Q: What does RPBE give for the (111) crystal face of Ir?
A: The d-band centre is -2.18 eV, the lowest exchange energy with the second layer is 0.00 eV and the height of OH above the scaling line is 0.18 eV.

Task: estimate the RPBE result for the Rh(111)-supported Rh<sub>3</sub>Ag overlayer (strain +1.5%).
Answer: d-band centre -1.59 eV, lowest exchange energy with the second layer 1.11 eV and height of OH above the scaling line 0.06 eV

Q: What does RPBE give for Rh3Au/Ir/Pt(111) at −1% strain, 150 °C?
A: The d-band centre is -1.80 eV, the lowest exchange energy with the second layer is 0.19 eV and the CO adsorption energy is -1.56 eV.

Task: estimate the VASP (RPBE) result for a layer of rhodium on the (111) face of iridium.
Answer: d-band centre -1.82 eV, lowest exchange energy with the second layer -0.02 eV, overpotential of oxygen reduction 1.25 V, overpotential of hydrogen evolution 0.16 V and dissolution potential 0.81 V

Task: estimate the RPBE result for the gold (111) facet subjected to a strain of −2%.
Answer: d-band centre -3.47 eV, lowest exchange energy with the second layer 0.00 eV and height of OH above the scaling line 0.08 eV

Task: estimate the VASP (RPBE) result for Au<sub>3</sub>Pd on Os(0001) at 0 °C.
Answer: d-band centre -3.50 eV, lowest exchange energy with the second layer 1.57 eV, CO adsorption energy -0.612 eV, M-CO stretch of atop CO 377 cm⁻¹ and CO coverage 0.028 ML

Task: estimate the DFT code (PBE) result for the +2% strained Pt<sub>3</sub>Sn/Re/Pd(111) surface at 50 °C.
Answer: d-band centre -2.91 eV, lowest exchange energy with the second layer 0.43 eV, CO adsorption energy -1.13 eV, M-CO stretch of atop CO 435 cm⁻¹ and C-O stretch of atop CO 2047 cm⁻¹

Task: estimate the VASP (RPBE) result for Pt supported on Ir-covered Pd(111) under an external strain of −1.5%.
Answer: d-band centre -2.35 eV, lowest exchange energy with the second layer 0.22 eV, height of OH above the scaling line 0.07 eV, overpotential of oxygen reduction 0.613 V and overpotential of hydrogen evolution 0.16 V

Q: What does our DFT code (PBE) give for the platinum (111) surface at 150 °C with rhodium as its second atomic layer and an applied strain of −1.3%?
A: The d-band centre is -2.48 eV, the lowest exchange energy with the second layer is 0.32 eV, the M-CO stretch of atop CO is 494 cm⁻¹, the desorption temperature is 430 K and the CO coverage is 0.51 ML.

Q: What does RPBE give for the Rh(111)-supported Rh<sub>3</sub>Ni overlayer (strain +1%)?
A: The d-band centre is -1.66 eV, the lowest exchange energy with the second layer is 0.05 eV and the height of OH above the scaling line is 0.00 eV.

Task: estimate the DFT code (PBE) result for the +2% strained Pt<sub>3</sub>Rh/Pd/Au(111) surface at 50 °C.
Answer: d-band centre -1.81 eV, lowest exchange energy with the second layer -0.21 eV, CO adsorption energy -2.25 eV, M-CO stretch of atop CO 521 cm⁻¹ and C-O stretch of atop CO 2030 cm⁻¹

Q: What does RPBE give for the bimetallic Pt/Ir(111) surface subjected to −2% strain at a temperature of 285 °C?
A: The d-band centre is -2.77 eV, the lowest exchange energy with the second layer is 0.61 eV and the CO adsorption energy is -0.870 eV.

Task: estimate the VASP (RPBE) result for Ir3Ag/Ir(111) at +2% strain, 200 °C.
Answer: d-band centre -1.77 eV, lowest exchange energy with the second layer 0.75 eV, C-O stretch of atop CO 2032 cm⁻¹ and CO coverage 0.49 ML

Task: estimate the RPBE result for −0.2% strained Rh/Co/Ru(0001) at 190 °C.
Answer: d-band centre -1.73 eV, lowest exchange energy with the second layer 0.16 eV and CO adsorption energy -1.46 eV

Task: estimate the VASP (RPBE) result for the Pt<sub>3</sub>Ga/Ir(111) system at a strain of −2% and a temperature of 285 °C.
Answer: d-band centre -2.43 eV, lowest exchange energy with the second layer 0.53 eV, CO adsorption energy -1.09 eV and M-CO stretch of atop CO 493 cm⁻¹

Q: What does our DFT code (PBE) give for the Rh<sub>3</sub>Au/Pt(111) system at a strain of +2% and a temperature of 200 °C?
A: The d-band centre is -1.61 eV, the lowest exchange energy with the second layer is -0.38 eV, the C-O stretch of atop CO is 2024 cm⁻¹, the desorption temperature is 608 K and the CO coverage is 0.74 ML.

Task: estimate the VASP (RPBE) result for Rh(111).
Answer: d-band centre -1.76 eV, lowest exchange energy with the second layer 0.00 eV, height of OH above the scaling line 0.00 eV and overpotential of oxygen reduction 1.18 V

Task: estimate the RPBE result for the Pt<sub>3</sub>Sn/Pt(111) system at a strain of −0.7% and a temperature of 100 °C.
Answer: d-band centre -2.36 eV and lowest exchange energy with the second layer 0.43 eV

Task: estimate the VASP (RPBE) result for the Pt<sub>3</sub>Sn/Re(0001) system at a strain of +1.2% and a temperature of 150 °C.
Answer: d-band centre -2.55 eV, lowest exchange energy with the second layer 1.08 eV, CO adsorption energy -0.732 eV, M-CO stretch of atop CO 436 cm⁻¹ and C-O stretch of atop CO 2058 cm⁻¹

Q: What does VASP (RPBE) give for −1% strained Pt/Re/Os(0001) at 170 °C?
A: The d-band centre is -2.76 eV, the lowest exchange energy with the second layer is 1.05 eV, the CO adsorption energy is -0.963 eV, the M-CO stretch of atop CO is 451 cm⁻¹ and the C-O stretch of atop CO is 2069 cm⁻¹.

Task: estimate the DFT code (PBE) result for a layer of platinum on the (0001) face of ruthenium.
Answer: d-band centre -2.70 eV, lowest exchange energy with the second layer 0.61 eV, height of OH above the scaling line 0.04 eV, overpotential of oxygen reduction 0.691 V and overpotential of hydrogen evolution 0.13 V

Q: What does our DFT code (PBE) give for the (111) crystal face of Pt?
A: The d-band centre is -2.25 eV, the lowest exchange energy with the second layer is 0.00 eV, the height of OH above the scaling line is 0.33 eV and the overpotential of oxygen reduction is 0.735 V.

Task: estimate the VASP (RPBE) result for a slab of Pd<sub>3</sub>Cu on Pt(111) with an interlayer of rhodium (strained by +1.5%).
Answer: d-band centre -1.72 eV

Task: estimate the RPBE result for the Au/Ag(111) slab with an applied strain of −1%.
Answer: d-band centre -3.49 eV, lowest exchange energy with the second layer -0.06 eV and height of OH above the scaling line 0.08 eV